Hf2CuGa3 (space group Cm, monoclinic) by r²SCAN -> free-carrier plasma energy without interband screening 3.70 eV, minimum unscreened plasma energy over polarizations 3.06 eV, lowest plasmon energy 16.35 eV, solar absorptance of an opaque sample 47 %, luminous transmittance of a 10 nm thick film 25 %, width of the hyperbolic region 0.00 eV
WNi9Al2 (space group P4/mmm) by r²SCAN -> width of the hyperbolic region 0.00 eV, ⟨ε_2^inter⟩ (800–2500 nm) 56